| crystal | symmetry | method | remark | ΔH_mix relative to Nb₃Al (Pm3̄n) and Nb₃In (Pm3̄n) [meV per atom] |
|---|---|---|---|---|
| InAlNb₆ | Pm3̄, cubic | SevenNet-0 (machine-learned potential) | doubtful: the cell and its end members may not have kept one structure | 8.001 |